Simulation summary

DFT-r2SCAN run on hexagonal Co₃W₂P (space group P6₃/mmc, #194) finished: states at Fermi level with spin-orbit coupling = 0.77 per eV per atom, cohesive energy with spin-orbit coupling = 5.56 eV/atom